| formula | space group | case | method | remark | result |
|---|---|---|---|---|---|
| PbCsCO3F | P-6m2 | under biaxial strain of +1% in the (0001) plane | PET-OMat-S (machine-learned potential) | - | E(ε) − E(0) 0.963 meV per atom; average in-plane stress (σxx + σyy)/2 (tensile > 0) 0.803 GPa |
| GaInCu2Se2Te2 | C2 | under biaxial strain of -1.5% in the (001) plane | PET-OMAD-S (machine-learned potential) | - | E(ε) − E(0) 3.373 meV per atom; average in-plane stress (σxx + σyy)/2 (tensile > 0) -1.440 GPa |
| aluminum selenide | Cc | +2% biaxial (001) strain at constant perpendicular cell length | PET-MAD-S 1.6 (machine-learned potential) | - | E(ε) − E(0) 4.214 meV per atom; average in-plane stress (σxx + σyy)/2 (tensile > 0) 1.256 GPa |
| ZnMg2O3 | P4/nmm | under uniaxial strain of -1.5% in the [100] direction | vdW-DF2 | - | E(ε) − E(0) 1.856 meV per atom; applied uniaxial stress (σ > 0 for tension) -3.805 GPa |
| strontium thioaluminate | I422 | under biaxial strain of -0.8% in the (110) plane | PBEsol+D3(BJ) | - | E(ε) − E(0) 0.979 meV per atom; average in-plane stress (σxx + σyy)/2 (tensile > 0) -0.925 GPa |
| BeCd2O3 | Imm2 | -1.6% biaxial strain in the (001) plane | DFT-PBEsol | - | E(ε) − E(0) 2.237 meV per atom; average in-plane stress (σxx + σyy)/2 (tensile > 0) -1.869 GPa |
| Hg2Mg2SSe3 | P3m1 | under biaxial strain of -3% in the (10-10) plane | DFT-PBEsol | - | E(ε) − E(0) 9.695 meV per atom; average in-plane stress (σxx + σyy)/2 (tensile > 0) -1.901 GPa |
| CsCl-type InRh | - | under biaxial strain of -1.6% in the (110) plane | PET-OMat-S (machine-learned potential) | - | E(ε) − E(0) 6.542 meV per atom; average in-plane stress (σxx + σyy)/2 (tensile > 0) -4.043 GPa |
| Ag5BrI4 | I4/mmm | under biaxial strain of +2% in the (110) plane | CHGNet 0.3.0+D3(BJ) (machine-learned potential) | - | E(ε) − E(0) 2.335 meV per atom; average in-plane stress (σxx + σyy)/2 (tensile > 0) 0.638 GPa |
| SnPbSSe | R3m | -3% biaxial (0001) strain at constant perpendicular cell length | DFT-r2SCAN | doubtful | E(ε) − E(0) 20.08 meV per atom |
| Ti6N | P-31m | +1% biaxial strain in the (0001) plane | GFN1-xTB (tight binding) | - | E(ε) − E(0) 2.823 meV per atom; average in-plane stress (σxx + σyy)/2 (tensile > 0) 2.701 GPa |
| Al2BP2As | I-4m2 | -2.4% biaxial strain in the (001) plane, other dimensions held | DFT-PBEsol | - | E(ε) − E(0) 14.46 meV per atom; average in-plane stress (σxx + σyy)/2 (tensile > 0) -5.636 GPa |